DFT results

Q: What does HSE give for Sn substituting for Sb (site 2 of 7) in Al8AsSb7 [P3m1] (1 in 21)?
A: The calculated largest energy gap near the Fermi level is 0.558 eV and the calculated E_gap (HOMO-LUMO) is 0.000 eV.

Task: estimate the MN12-SX result for Sb substituting for Bi in PtBi2 [P-3m1] (16.7% Sb).
Answer: mean density of states in a window of roughly ±0.4 eV centred on E_F 0.463 states/eV per atom